Computed values

compound & symmetry & case & functional & total magnetic moment per cell [μ_B] & max. atomic spin moment ms [μ_B] \\
\hline
La3AgSiS7 & P63 & P substituting for S (site 1 of 3), 7.14% P & GGA-PBE & 0.999 & 0.264 \\
Tl3SbS3 & #160 & phosphorus incorporated on the sulfur sublattice (PS), 1 in every 12 substituted & r²SCAN & 1 & 0.334 \\